{"compound": "amorphous SiO2 surface bearing 4.1 OH groups per nm²", "system": "reaction [C2H3O2]* + Ru(chd)(CO)3 → [C2H3O2]Ru(chd)(CO)2* + CO (Ru(chd)(CO)3 = tricarbonyl(1,3-cyclohexadiene)ruthenium) at a full inhibitor layer of acetic acid (bound by AcOH + OH* → C2H3O2* + H2O; 3.4 per nm²), 1.45 nm² cell, gas at 10 Pa", "method": "transition-state theory on optB88-vdW//r2SCAN+rVV10", "remark": "not checked against measurements; from a constrained structure, not a true saddle; one patch of a glass that a learned potential made; the slab has a lower form; with estimated vibrations", "log10 of the site-normalised net rate (s⁻¹) at 150 °C, parallel reactions not considered": -10.1, "log10 of the site-normalised net rate (s⁻¹) at 250 °C, parallel reactions not considered": -8.2, "log10 of the site-normalised net rate (s⁻¹) at 350 °C, parallel reactions not considered": -6.9}
{"compound": "pristine TiN(100)", "system": "reaction Ru(chd)(CO)3 → Ru(chd)(CO)2* + CO* (Ru(chd)(CO)3 = tricarbonyl(1,3-cyclohexadiene)ruthenium) at a full inhibitor layer of butylphosphonic acid (bound by BuPO3H2 → PC4H10O3* + ½ H2; 5.6 per nm²), 1.78 nm² cell, gas at 10 Pa", "method": "transition-state theory on optB88-vdW//r2SCAN+rVV10", "remark": "not checked against measurements; a surface atom is drawn up, over an unknown barrier; from a constrained structure, not a true saddle; its electronic state is in doubt; the final products' energy is unknown; with estimated vibrations", "log10 of the site-normalised net rate (s⁻¹) at 150 °C, parallel reactions not considered": -101.8, "log10 of the site-normalised net rate (s⁻¹) at 250 °C, parallel reactions not considered": -82.9, "log10 of the site-normalised net rate (s⁻¹) at 350 °C, parallel reactions not considered": -70.0}
{"compound": "bare Ru(0001) slab", "system": "reaction RuO4 → RuO3* + O* at a full inhibitor layer of butanal (bound by butanal → C4H7O* + ½ H2; 3.8 per nm²), less one molecule per cell,, 1.57 nm² cell, gas at 10 Pa", "method": "transition-state theory on r2SCAN+rVV10", "remark": "not checked against measurements; from a constrained structure, not a true saddle; the inhibitors move aside, over an unknown barrier; the product can fall back, so it assumes a further step that takes 1 s; with estimated vibrations", "log10 of the site-normalised net rate (s⁻¹) at 150 °C, parallel reactions not considered": 2.2, "log10 of the site-normalised net rate (s⁻¹) at 250 °C, parallel reactions not considered": 1.8, "log10 of the site-normalised net rate (s⁻¹) at 350 °C, parallel reactions not considered": 1.6}
{"compound": "β-phase Si3N4(0001) covered by 6.0 OH and 6.0 NH per nm²", "system": "reaction O-H* + Mo(NtBu)2(NMe2)2 → O-Mo(NtBu)(NHtBu)(NMe2)2* (Mo(NtBu)2(NMe2)2 = bis(tert-butylimido)bis(dimethylamido)molybdenum), 1.50 nm² cell, gas at 10 Pa", "method": "transition-state theory on ωB97M-V//r2SCAN+rVV10", "remark": "r2SCAN+rVV10 missed its lab check on sticking probabilities; a lower path may exist; the product can fall back, so it assumes a further step that takes 1 s; the slab has a lower form; with estimated vibrations", "log10 of the site-normalised net rate (s⁻¹) at 150 °C, parallel reactions not considered": -3.7, "log10 of the site-normalised net rate (s⁻¹) at 250 °C, parallel reactions not considered": -6.4, "log10 of the site-normalised net rate (s⁻¹) at 350 °C, parallel reactions not considered": -8.2, "log10 of the site-normalised net rate (s⁻¹) at 450 °C, parallel reactions not considered": -9.5}
{"compound": "amorphous HfO2 with 6.7 OH per nm²", "system": "reaction O-[C3H9Si]* + HfCp(NMe2)3 → O-Hf(C5H5)(NMe2)2* + [C3H9Si]NMe2 (HfCp(NMe2)3 = (cyclopentadienyl)tris(dimethylamido)hafnium) at a full inhibitor layer of (dimethylamino)trimethylsilane (bound by SiMe3(NMe2) + H* → SiC3H9* + C2H7N; 2.5 per nm²), less one molecule per cell,, 1.19 nm² cell, gas at 10 Pa", "method": "transition-state theory on rev-vdW-DF2//r2SCAN+rVV10", "remark": "not checked against measurements; from a constrained structure, not a true saddle; one patch of a glass that a learned potential made; other bonds change too; the true top may be higher; with estimated vibrations", "log10 of the site-normalised net rate (s⁻¹) at 150 °C, parallel reactions not considered": -19.2, "log10 of the site-normalised net rate (s⁻¹) at 250 °C, parallel reactions not considered": -16.5, "log10 of the site-normalised net rate (s⁻¹) at 350 °C, parallel reactions not considered": -14.6}
{"compound": "bare W(110) slab", "system": "reaction [S]* + SiH2(NEt2)2 → NEt2* + [S]SiH2(NEt2) (SiH2(NEt2)2 = bis(diethylamino)silane) at a full inhibitor layer of butanethiol (bound by BuSH → C4H9* + S* + ½ H2; 2.7 per nm²), 1.48 nm² cell, gas at 10 Pa", "method": "transition-state theory on r2SCAN+rVV10", "remark": "not checked against measurements; from a constrained structure, not a true saddle; the final products' energy is unknown; with estimated vibrations", "log10 of the site-normalised net rate (s⁻¹) at 150 °C, parallel reactions not considered": -32.0, "log10 of the site-normalised net rate (s⁻¹) at 250 °C, parallel reactions not considered": -26.6, "log10 of the site-normalised net rate (s⁻¹) at 350 °C, parallel reactions not considered": -22.9}
{"compound": "amorphous Al2O3 with 7.2 OH per nm², carrying the product of MoCl5 → MoCl4* + Cl* (with one of the surface's O pulled off it and onto the Mo in the product's settled form, so that the unit has no bond to the surface)", "system": "reaction MoOCl4* + H2 → MoHCl4(OH)*, 1.11 nm² cell, gas at 10 Pa", "method": "transition-state theory on HSE06-D3(BJ)//r2SCAN+rVV10", "remark": "not checked against measurements; one patch of a glass that a learned potential made; the precursor's own reaction is doubtful; the product can fall back, so it assumes a further step that takes 1 s; the slab has a lower form; with estimated vibrations", "log10 of the site-normalised net rate (s⁻¹) at 150 °C, parallel reactions not considered": -22.1, "log10 of the site-normalised net rate (s⁻¹) at 250 °C, parallel reactions not considered": -20.0, "log10 of the site-normalised net rate (s⁻¹) at 350 °C, parallel reactions not considered": -18.7, "log10 of the site-normalised net rate (s⁻¹) at 450 °C, parallel reactions not considered": -17.7}